Simulation summary

HgZnSe2 (Pnma) / r2SCAN + SOC / spin splitting of the valence band: 0.00 meV / spin-splitting parameter α of the valence band: 0.00 eV Å / conduction band spin-splitting energy: 0.00 meV / spin-splitting parameter α of the conduction band: 0.00 eV Å
Sr$_5$(BO$_3$)$_3$Br (C222$_1$) / r2SCAN + SOC / spin splitting of the valence band: 0.00 meV / conduction band spin-splitting energy: 0.00 meV
GeBr$_2$F$_{10}$ (P2$_1$/c) / r2SCAN + SOC / spin splitting of the valence band: 0.00 meV / spin-splitting parameter α of the valence band: 0.00 eV Å / conduction band spin-splitting energy: 0.00 meV / spin-splitting parameter α of the conduction band: 0.00 eV Å
β-Hf$_2$O(PO$_4$)$_2$ / r2SCAN + SOC / spin splitting of the valence band: 0.00 meV / spin-splitting parameter α of the valence band: 0.00 eV Å / conduction band spin-splitting energy: 0.00 meV / spin-splitting parameter α of the conduction band: 0.00 eV Å